DFT results

hexagonal TaWS$_2$Se$_2$ in P$\bar{6}$m2 (+3% biaxial strain parallel to (0001)) was studied in r2SCAN+D3(BJ), where its a-axis length equals 3.411 Å, its cell length c equals 12.49 Å, its mass per unit volume equals 7.744 g cm⁻³, its mean distance to the closest neighbouring atom equals 2.521 Å, its shortest W–neighbor distance in the first coordination shell equals 2.553 Å and its maximum first-shell W–neighbour separation r$_{max}$ equals 2.553 Å.